With r²SCAN+rVV10, we obtain for the (1-10) face of (C3AsN3BrF7)(C3AsN3F8)3 [P1, triclinic] a surface energy of 0.14 J/m².

With r²SCAN+D4, we obtain for the (110) face of BiTe3 [Cmcm, orthorhombic] (remark: perhaps lowered by a distortion) a surface energy of 0.19 J/m².

With r²SCAN, we obtain for the (010) face of Li4Sc3Zr7Co8Cu3Sn6Sb4 [Cm, monoclinic] (no spin) a surface energy of 1.57 J/m².

Calculations on the (0001) face of La6IrGa2 [P-62m, hexagonal] with r²SCAN yield a surface energy of 0.85 J/m².

With r²SCAN, we obtain for the (110) surface of TiNbMo [I4mm] a surface energy of 2.20 J/m².

Calculations on the (111) face of Ni7Pt [Fm-3m, cubic] with r²SCAN yield a surface energy of 1.99 J/m².

With r²SCAN+rVV10, we obtain for the (110) face of NiSeS [Pmn2_1, orthorhombic] a surface energy of 0.61 J/m².

Calculations on the (201) face of scandium disilicate (Sc2Si2O7) [P4_32_12, tetragonal] with r²SCAN yield a surface energy of 1.44 J/m².

With r²SCAN+rVV10, we obtain for the (110) surface of Pr3RhTe4 [Cc] a surface energy of 0.85 J/m².

Calculations on the (0001) face of ordered In0.5Ga0.5Te [P-3m1, trigonal] with r²SCAN+rVV10 yield a surface energy of 0.12 J/m².

With r²SCAN, we obtain for the (102) face of TiNbCoNiSi2 [Pmc2_1, orthorhombic] (no spin) a surface energy of 2.47 J/m².

With r²SCAN, we obtain for the (001) surface of PdOsSbTe3 [P21] a surface energy of 0.48 J/m².

Calculations on the (11-29) face of Mg3ZrSn4I18 [P3, trigonal] with r²SCAN yield a surface energy of 0.09 J/m².

With r²SCAN+rVV10, we obtain for the (001) face of LiSn2O3(OH)3 [Cm, monoclinic] (remark: may be polar) a surface energy of 1.18 J/m².

Calculations on the (010) face of columbite-type magnesium niobate with r²SCAN yield a surface energy of 1.05 J/m².

Calculations on the (0001) face of Ti3C [P-6m2, hexagonal] with r²SCAN yield a surface energy of 2.03 J/m².